Task: estimate the PET-OMat-S (machine-learned potential) result for Ca8Zn6CdSn (Cmmm).
Answer: shear modulus (Hill average) 21.98 GPa, Young's modulus (Hill average) 53.30 GPa, Poisson's ratio (Hill average) 0.212, longitudinal speed of sound in a polycrystal 3.995 km/s, transverse speed of sound in a polycrystal 2.414 km/s and elastic Debye temperature 268.3 K